DFT results

Q: What does GGA-PBEsol give for Ca2RuRhO6 (C2/m)?
A: The density of states within about 0.2 eV of the Fermi level is 0.667 states/eV per atom, the spin polarisation near the Fermi level is -9.67 %, the shear modulus (Hill average) is 82.91 GPa, the Young's modulus (Hill average) is 214.6 GPa, the largest spin moment on one atom is 0.175 μB and the Poisson's ratio (Hill average) is 0.294.

Q: What does r²SCAN give for the (100) surface of SrCa2Pd2 (P4/mbm) (3.9 Å film) (remark: doubtful)?
A: The density of states within about 0.2 eV of the Fermi level is 0.373 states/eV per atom.

Q: What does LDA give for the (101) surface plane of tungsten digermanide (I4/mmm) (9.2 Å thick)?
A: The density of states within about 0.2 eV of the Fermi level is 0.422 states/eV per atom.

Task: estimate the HSE12 result for the (100) surface plane of Rh₂Pt (I4/mmm) (9.5 Å thick) (remark: doubtful).
Answer: density of states within about 0.2 eV of the Fermi level 0.784 states/eV per atom

Task: estimate the r²SCAN result for a (100)-oriented slab of BaSr₈Ca₄ (~7 Å thick, indexed on the ordered crystal's axes, outermost Ca replaced by Eu).
Answer: density of states within about 0.2 eV of the Fermi level 0.869 states/eV per atom, spin polarisation near the Fermi level 6.14 % and largest spin moment on one atom 6.757 μB

Q: What does HISS+SOC give for the (100) surface plane of Sn₂HgBi₂ (P4/mbm) (12.9 Å thick)?
A: The density of states within about 0.2 eV of the Fermi level is 0.264 states/eV per atom.

Q: What does GGA-PBEsol give for a (101̄0)-oriented slab of KCoCl₃ (thickness: approx. 12 Å, indexing: ordered cell)?
A: The density of states within about 0.2 eV of the Fermi level is 0.848 states/eV per atom, the spin polarisation near the Fermi level is -94.44 % and the largest spin moment on one atom is 2.451 μB.

Task: estimate the AM05 result for the (10-10) surface of Ti3Ru2Sn3 (P-62m) (12.6 Å film).
Answer: density of states within about 0.2 eV of the Fermi level 0.664 states/eV per atom

Q: What does GGA-PBEsol give for Ti₂Nb₃N₅ (C2/m)?
A: The density of states within about 0.2 eV of the Fermi level is 0.440 states/eV per atom, the shear modulus (Hill average) is 167.1 GPa, the Young's modulus (Hill average) is 427.1 GPa, the Poisson's ratio (Hill average) is 0.278, the longitudinal speed of sound in a polycrystal is 8.596 km/s and the transverse speed of sound in a polycrystal is 4.767 km/s.

Q: What does r²SCAN give for the (100) surface plane of LaPt₂Ge (Cmcm) (10.2 Å thick)?
A: The density of states within about 0.2 eV of the Fermi level is 0.523 states/eV per atom.

Task: estimate the GGA-PBEsol result for BaCu₂P₂ (I4/mmm).
Answer: density of states within about 0.2 eV of the Fermi level 0.487 states/eV per atom, shear modulus (Hill average) 40.38 GPa, Young's modulus (Hill average) 102.8 GPa, elastic constant C11 160.3 GPa, elastic constant C12 27.71 GPa and elastic constant C13 60.41 GPa

Task: estimate the MGGAC result for the (100) surface plane of Ir₃Zn (Imm2) (8.2 Å thick).
Answer: density of states within about 0.2 eV of the Fermi level 0.867 states/eV per atom

Q: What does LDA give for the (101) surface plane of Mg₄Pt₅Al (P4/mmm) (8.6 Å thick)?
A: The density of states within about 0.2 eV of the Fermi level is 0.296 states/eV per atom.

Q: What does GGA-PBEsol give for Ti₄TaRu (C2/m)?
A: The density of states within about 0.2 eV of the Fermi level is 1.215 states/eV per atom.

Q: What does GGA-PBEsol give for Nb₂Mo₃ (P4/mmm)?
A: The density of states within about 0.2 eV of the Fermi level is 0.604 states/eV per atom, the shear modulus (Hill average) is 100.2 GPa, the Young's modulus (Hill average) is 264.2 GPa, the elastic constant C11 is 431.0 GPa, the elastic constant C12 is 141.7 GPa and the elastic constant C13 is 151.6 GPa.

Q: What does GGA-PBEsol give for Co₂Ni₃Al₂ (C2/m)?
A: The density of states within about 0.2 eV of the Fermi level is 0.899 states/eV per atom, the spin polarisation near the Fermi level is -39.24 % and the largest spin moment on one atom is 1.325 μB.

Q: What does r²SCAN+SOC give for the (100) surface plane of ZrTiTe₃ (P2₁/m) (13.5 Å thick)?
A: The density of states within about 0.2 eV of the Fermi level is 0.762 states/eV per atom.

Q: What does HSE give for the (11-20) surface of ZrAuGa (P63mc) (6.5 Å film)?
A: The density of states within about 0.2 eV of the Fermi level is 0.739 states/eV per atom.

Task: estimate the HSE result for the (110) surface plane of MgSc₅Ir₄ (P4/mmm) (6.6 Å thick).
Answer: density of states within about 0.2 eV of the Fermi level 0.519 states/eV per atom

Q: What does r²SCAN+SOC give for the (010) surface plane of ScHfAu₄ (C2/m) (7.0 Å thick)?
A: The density of states within about 0.2 eV of the Fermi level is 0.557 states/eV per atom.

Q: What does r²SCAN give for the (100) surface plane of Ti₂Co₂Al (P4/mbm) (13.5 Å thick)?
A: The density of states within about 0.2 eV of the Fermi level is 0.592 states/eV per atom.

Task: estimate the GGA-PBEsol result for a (101)-oriented slab of Sr₆Sb₃O₂ (~15 Å thick, indexed on the ordered crystal's axes, outermost O replaced by N).
Answer: density of states within about 0.2 eV of the Fermi level 0.788 states/eV per atom

Task: estimate the r²SCAN result for the (101̄0) surface plane of Sc₂Pt₃Sn (P3̄m1) (11.9 Å thick).
Answer: density of states within about 0.2 eV of the Fermi level 0.444 states/eV per atom

Task: estimate the HSE result for the (101̄1) surface plane of nickel (R3̄m) (10.5 Å thick).
Answer: density of states within about 0.2 eV of the Fermi level 0.276 states/eV per atom, spin polarisation near the Fermi level -27.29 % and largest spin moment on one atom 1.136 μB